{"formula": "Ti2WGe6", "sg": "C222", "case": "+3% biaxial strain in the (001) plane, other dimensions held", "xc": "r²SCAN", "mean nearest-neighbour (NN) spacing [Å]": 2.653, "shortest W–neighbor distance in the first coordination shell [Å]": 2.669, "longest W bond length in the first coordination shell [Å]": 2.925}